the gas-phase reaction Si(CH3)3(N(CH3)2) + Si(OH)2(OSiH3)2 → Si(CH3)3(OSi(OH)(OSiH3)2) + HN(CH3)2, second reactant: a molecular model of a geminal silanol; surface modeled: silica by ωB97X-D3(BJ) → Si-N distance (reacting bond in the first reactant) 1.74 Å, Si-N Mayer bond order (reacting bond in the first reactant) 1.07, Hirshfeld charge on the Si in the first reactant 0.41 e, H-O distance (reacting bond in the second reactant) 0.96 Å, H-O Mayer bond order (reacting bond in the second reactant) 0.93